Simulation summary

compound & space group & case & functional & remark & result \\
\hline
isolated chlorine adatom on an unsupported 2H-WSe2 monolayer & - & - & rev-vdW-DF2 & its spin or shape changed in this method; not checked against measurements & binding energy of the free neutral atom to the sheet (positive if bound) 1.14 eV \\
HfCp2Cl2 adsorbed on amorphous Al2O3 with 7.2 OH per nm² & - & molecular adsorption, coverage 0.90 nm⁻² & r²SCAN+rVV10 & one small patch, and a learned potential made the glass; the surface is metastable, as it has a lower form & substrate deformation energy E_def,sub 0.72 eV; E_def(adsorbate) 1.31 eV; adsorbate-surface interaction energy relative to the deformed fragments -3.41 eV; dispersion component of the adsorption energy from the nonlocal correlation functional -0.67 eV \\
zinc-blende silicon carbide & - & O_{C}, charge state +1, 1 unpaired electron, free-carrier scattering neglected & r²SCAN + T-matrix and Boltzmann transport & this method missed its lab check on dopants that give free carriers; the defect's scattering is probably a little low; leaves out scattering by the defect's spin or reorientation & defect concentration for a 10% reduction in lattice thermal conductivity at room temperature 4e+18 cm^-3; defect concentration for a 50% reduction in lattice thermal conductivity at room temperature 1.2e+20 cm^-3 \\
process OsH3(g) + e⁻ → OsH2(g) + H⁺(g) + 2e⁻ & - & - & r²SCAN-D4//ωB97X-D3(BJ) & not checked against measurements & thermochemical threshold E_th(0 K) 16.65 eV \\
amorphous multicomponent oxide with In, Ga and Zn cations in a mole ratio of 1:2:1 & - & 18 Zn atoms, pristine structure from quench run 4 & r²SCAN & not checked against measurements; a learned potential made the glass & average initial-state Zn 1s binding energy shift of the 17 atoms coordinated by 4 O, relative to the average over all Zn atoms 0.03 eV \\
non-crystalline InGaZnO4 with 6.9 surface OH groups per square nanometer & - & reaction [C6H6N]* + HfCl4 → Cl* + [C6H6N]HfCl3 at a full inhibitor layer of aniline (bound by aniline + OH* → C6H6N* + H2O; 4.3 per nm²), less one molecule per cell,, simulation cell cross-section 1.16 nm² & r²SCAN+rVV10 & not checked against measurements; one patch of a glass that a learned potential made; the slab has a lower form & reaction energy from the separated reactants to the adsorbed products -0.60 eV \\
amorphous SiO2 with 4.1 OH per nm² & - & reaction [C4H9O3P]H* + Hf(NEtMe)4 → [C4H9O3P]Hf(NEtMe)3* + HNEtMe (Hf(NEtMe)4 = tetrakis(ethylmethylamido)hafnium) at a full inhibitor layer of butylphosphonic acid (bound by BuPO3H2 + OH* → PC4H10O3* + H2O; 3.4 per nm²), 1.45 nm² cell, gas at 10 Pa & transition-state theory on ωB97M-V//r²SCAN+rVV10 & not checked against measurements; a chelated product may be lower; one patch of a glass that a learned potential made; the slab has a lower form; with estimated vibrations & common logarithm of k_des in s⁻¹ for the volatile product at 250 °C 12.3 \\
wurtzite-structure GaN with 33.3% of its cation sites occupied by Y & - & (0001) thin film under 0% biaxial strain, one quasirandom Ga32Y16N48 supercell & r²SCAN+rVV10 & not checked against measurements & cell parameter a 3.398 Å; c-axis length 5.298 Å \\
non-crystalline HfO2 with 6.7 surface OH groups per square nanometer & - & reaction Hf(NMe2)4 → HfC8H24N4(H)* (in which the surface's O-H bond parts, with what it took from the surface in brackets; Hf(NMe2)4 = tetrakis(dimethylamido)hafnium) at a full inhibitor layer of hexanethiol (bound by HexSH + OH* → C6H13S* + H2O; 4.2 per nm²), surface cell area 1.19 nm², p = 10 Pa & transition-state theory on ωB97M-V//r²SCAN+rVV10 & not checked against measurements; one patch of a glass that a learned potential made; other bonds change too; with estimated vibrations & decadic logarithm of the reverse reaction rate constant, k in s⁻¹, at 250 °C -0.6 \\
gas-phase dissociative electron attachment e⁻ + W(NtBu)2(NMe2)2 → W(NtBu)(NMe2)2 + NtBu⁻ & - & - & r²SCAN-D4//ωB97X-D3(BJ) & not checked against measurements & thermochemical threshold E_th(0 K) 5.13 eV \\
interstitial N2 molecule in 2:2:1 amorphous In-Ga-Zn oxide (ratio In:Ga:Zn) & - & vs. gas-phase N2, Fermi level set to the CB edge, site by a void, relaxed structure for q = 0: N2 molecule, zero metal coordination on each N & HSE06 (relaxed in HSE06) & a learned potential made the glass; not checked against measurements; without dispersion; one site in one model & E^f (q = 0) 0.44 eV \\
isolated Ti⁰–V⁰ atom pair & - & lowest-energy state found, zero impact parameter, as a function of c.m. collision energy & scalar-relativistic ωB97M-V & not checked against measurements & minimum interatomic separation R_min in a collision at 1000 eV 0.4947 Å; minimum interatomic separation R_min in a collision at 3000 eV 0.3312 Å \\
GeAsSe & Pnna, no. 52 & Si_{i} & r²SCAN+rVV10 & - & QTAIM charge of the Si atom with the defect in the +4 charge state 1.93 e; QTAIM charge of the Si atom with the defect in the +2 charge state 0.80 e; QTAIM charge of the Si atom with the defect in the +1 charge state 0.92 e \\
surface decomposition of SiCl2F* to SiClF* + Cl* on the Si termination of Mo3Si(110) & - & - & harmonic transition-state theory on rev-vdW-DF2 & this method missed its lab check on barriers & log10 k_f(200 °C) in s⁻¹ 9.3; log10 k_f(300 °C) in s⁻¹ 9.9; log10 k_f(400 °C) in s⁻¹ 10.4; log10 k_b (s⁻¹ per site, unit coverages) at 300 °C 11.4 \\
α-aluminum fluoride & R-3c, no. 167 & Ti_{i} & DD-RSH-CAM & a lower state may be missing; less sure for a partly filled d or f shell; the host's gap may be too wide; this method missed its lab check & trap level E_t − E_v (3+/2+) 6.27 eV; trap depth E_c − E_t (3+/2+) 9.24 eV; trap level E_t − E_v (2+/+) 11.70 eV; trap depth E_c − E_t (2+/+) 3.81 eV; trap level E_t − E_v (+/0) 11.99 eV; trap depth E_c − E_t (+/0) 3.53 eV \\
oxidation of the Ge–Si bond in the SiGe cluster model GeH2(SiH3)-SiH3 by HOCl in aqueous solution & - & one-step oxidation pathway at c_etchant = 1 M, model with 3 additional explicit H₂O & PBE0-D3(BJ)/SMD//B3LYP-D4 & this method missed its lab check; the change with temperature is unreliable; ωB97M-V's barriers for Ge and SiGe are far above those from measured etch rates & lg(k/s⁻¹) per bond from Eyring theory at 80 °C and c(etchant) = 1 mol/L -1.4 \\
wurtzite-structure AlN with 8.33% of its cation sites occupied by Sc & - & (0001) film biaxially strained by +2%, one Al44Sc4N48 SQS, P reversal in 48 f.u., lowest path found, path unconstrained & HSE06 on r²SCAN+rVV10 geometries & - & theoretical band-gap energy (at the transition state) 4.7 eV \\
Cu2O & Pn-3m & interstitial Fe, with the pure elements as reservoirs & rev-vdW-DF2 with HSE06 band edges & a lower state may be missing; not checked against measurements & formation energy (E_F = E_g/2) 2.40 eV; preferred defect charge q with the electron chemical potential at mid-gap 1 e \\
reaction SiCl2OCH(CH2N(CH3)2)(CH3)* → SiClOCH(CH2N(CH3)2)(CH3)* + Cl* on Ni/Si-terminated NiSi(010) (axes b < a < c) & - & - & r²SCAN+rVV10//rev-vdW-DF2 & the same calculation in rev-vdW-DF2 missed its lab check; the surface itself rearranges & intrinsic activation energy of the surface step, from the adsorbed reactant 0.67 eV \\
SiH3CH3(a) → SiH2CH3(a) + H(a) on Si-terminated t-MoSi2(112) predosed to a coverage of 14.5 F atoms/nm² & - & cell cross-section 1.24 nm^2 & r²SCAN+rVV10//rev-vdW-DF2 & the same calculation in rev-vdW-DF2 missed its lab check on clean surfaces' barriers; the layer has a lower arrangement that the search missed; the surface itself rearranges; the layer rearranges into a higher form than its reference, and a lower one may exist; may include a further rebuilding of the surface; it binds differently on the clean surface & ΔE_TS relative to the clean surface (gas-phase reference for both) 0.45 eV \\
an isolated pair of neutral Co and Pb atoms & - & lowest electronic state found, relative to the separate atoms & scalar-relativistic LDA & not checked against measurements; lacks spin-orbit coupling, which matters here & potential energy of interaction with the atoms 1.6 Å apart 9.546 eV; potential energy of interaction with the atoms 1.8 Å apart 1.278 eV; potential energy of interaction with the atoms 2 Å apart -2.208 eV; potential energy of interaction with the atoms 2.2 Å apart -3.367 eV \\
wurtzite AlN with Sc on 27.1% of the cation sites & - & stress-free, one quasi-random Al35Sc13N48 cell & r²SCAN+rVV10 & - & longitudinal acoustic velocity along c (open circuit) 9.26 km/s \\
wurtzite ZnO & P63mc & Cu on Zn's site next to a vacancy of Zn, charge -1, spin 1, about Cs symmetry, nucleus: O with 1 Cu at 1.82 Å and 2 Zn at 1.94 Å, 1.82 Å from the atom with the most spin & r²SCAN on HSE06 geometries & in a test radical the isotropic part was over 25% off the all-electron value & a_iso(¹⁷O) -25.1 MHz; anisotropic ¹⁷O hyperfine coupling constant b (A∥ = a + 2b) -20.6 MHz \\
process TeF(g) + e⁻ → Te(g) + F⁺(g) + 2e⁻ & - & - & B2GP-PLYP-D3(BJ)//ωB97X-D3(BJ) & not checked against measurements & thermochemical threshold E_th(0 K) 20.80 eV \\
diniobium nitride & P-31m, no. 162 & vacancy-mediated aluminum diffusion, Nb-site species + V_Nb pair, chemical-potential range cut off by elemental precipitation or spontaneous vacancies, stability against other compounds not imposed & PBEsol on r²SCAN geometries & the same calculation in r2SCAN missed its lab check; diffusion in real samples may be far faster & Q with thermal equilibrium vacancies (Nb-rich limit) 6.18 eV; Q with thermal equilibrium vacancies (N-rich limit) 4.57 eV \\
HZO & P21, no. 4 & In_{Zr}, chemically ordered alloy & HSE & - & nearest-neighbour In–O distance, charge state +1 2.07 Å; displacement of In from the lattice site in charge state +1 0.16 Å; nearest-neighbour In–O distance, charge state -1 2.09 Å; displacement of In from the lattice site in charge state -1 0.06 Å \\
face-centred cubic copper with a clean, flat (311) surface & - & 1×1 lateral periodicity & r²SCAN & - & Δd_12 -13.9 % \\
the reaction Al(dmap)Cl* → Al(dmap)* + Cl* on Al/Ni-terminated NiAl(110) & - & dmap: 1-dimethylamino-2-propoxide & rev-vdW-DF2 & - & Al–Cl distance in the transition state, breaking bond 3.34 Å; magnitude of the TS imaginary frequency with the slab atoms held fixed 27 cm-1; total net Bader charge of the adsorbed species in the TS geometry -0.13 e; ZPE correction to the forward barrier -0.02 eV \\
bare RuAl(110) & - & surface Ru atom (bonded to 6 Al and 4 Ru, and to C and Si of the adsorbate; 0.2 Å above the adsorbate-free surface's top heavy atom) beside reacted SiHMe3 (split into C2H6Si (on Ru), H (on Ru) and CH3 (on Ru)), coverage 1.00 per nm² & r²SCAN on r²SCAN+rVV10 geometries & other products may be lower & net Bader charge of the ruthenium atom in the ground state -1.49 e; Ru Bader charge (core-hole state, incl. hole charge) -1.41 e \\
bare TiN(100) & - & reaction [C2H5S]* + Ru(tmm)(CO)3 → [C2H5S]Ru(tmm)(CO)2* + CO (Ru(tmm)(CO)3 = tricarbonyl(trimethylenemethane)ruthenium) at a full inhibitor layer of ethanethiol (bound by EtSH → C2H5S* + ½ H2; 5.0 per nm²), less one molecule per cell,, 1.78 nm² cell, gas at 10 Pa & transition-state theory on rev-vdW-DF2//r²SCAN+rVV10 & not checked against measurements; an unconfirmed saddle; with estimated vibrations & activation energy for reaction out of the adsorbed state from the Arrhenius equation at 250 °C 1.63 eV; log10 of the rate constant from the adsorbed state in s⁻¹ at 250 °C -2.6; decadic logarithm of the reverse reaction rate constant, k in s⁻¹, at 250 °C 11.6; log10 of the reaction probability at 250 °C -13.7 \\
Pt in place of one Ir atom 3.5 Å below the Si-terminated IrSi(011) surface & - & axes b < a < c & rev-vdW-DF2 & - & perpendicular height of platinum measured from the outermost atoms of the clean surface -3.43 Å; off-center displacement of Pt 0.21 Å; d_min(Pt–Si) 2.41 Å; d_min(Pt–Ir) 2.81 Å; Pt Bader charge -1.05 e; largest atomic displacement in the host lattice 0.22 Å \\
Mg2Tl & P-62m & r2SCAN structure & r²SCAN + Boltzmann transport with a constant relaxation time & this method missed its lab check on Hall coefficients for a constant mean free path; a component's sign depends on the scattering that is assumed & normal Hall coefficient at 295 K (low field along a, negative for n-type conduction) 1.31 ×10⁻¹⁰ m³/C; ordinary part of the weak-field Hall coefficient at 295 K for H//c (R_H < 0 if electron-like) 1.32 ×10⁻¹⁰ m³/C; low-field ordinary Hall constant at 295 K, averaged over field directions (positive if hole-like) 1.31 ×10⁻¹⁰ m³/C \\